Calculated properties

Compound & Symmetry & Theory & min. optical phonon freq. at Γ (imag. as negative) [cm-1] \\
\hline
MgHgSe$_2$ & R3m, #160 & GGA-PBEsol & 30.92 \\